{"compound": "Ni2PAs", "space_group": "Amm2", "method": "DFT-r2SCAN", "remark": "doubtful: it includes the strain energy of another functional's geometry", "energy relative to the Amm2 order with 39% unlike pairs [meV/atom]": 8.526}